[HSE06@PBE] Cl₃Cs₂HfI₃ (#160): computed band gap = 3.85 eV
[vdW-DF] GeSi₃Sn₂ (#119), under +6.75% shear between [001] and [110]: computed band gap = 0.00 eV
[GFN1-xTB (tight binding)] rutile (titania), -1% [001] uniaxial strain: computed band gap = 1.51 eV; vs expt.: unstrained TiO2 (rutile, P42/mnm): band gap = 3.02 eV
[r²SCAN] GaAs (gallium(III) arsenide): computed band gap = 0.93 eV; vs expt.: band gap = 1.43 eV (sphalerite, at Γ)
[HSE06@PBE] Ge₆Si₅Sn (#115), under +1.12% shear between [110] and [001]: computed band gap = 0.82 eV
[HSE06] NaCuSe (P4/nmm), +2.4% uniaxial strain along [110]: computed band gap = 1.26 eV
[PBE] V₂O₃ (vanadium(III) oxide) (#166), at 2 GPa: computed band gap = 0.00 eV; vs expt.: V2O3 (phase not stated) at ambient pressure: band gap = 0.6 eV (approximate, insulating phase below about 150 K)
[PBE] ordered Mg₀.₅Cd₀.₅Se (#186): computed band gap = 1.26 eV
[HSE06] MnS (Fm-3m): computed band gap = 0.00 eV
[PBE0@PBE] Si3GeO8 (C2): computed band gap = 7.52 eV
[PW91] SSeSnZn, free-standing 2D crystal, uniaxial strain of +2% in the sheet plane, transverse to the shortest primitive vector: computed band gap = 0.33 eV
[PBE] CaO₆SrTiZr (#216): computed band gap = 2.42 eV
[r²SCAN] AsGaInSb (#25): computed band gap = 0.00 eV
[revPBE] AsS₉Sb₂Tl₉ (#156): computed band gap = 1.56 eV
[PBEsol] D03 Fe₃Ni, at 6 GPa: computed band gap = 0.00 eV
[PBE] CsVBr3 (P63/mmc) (remark: not the ground state): computed band gap = 0.61 eV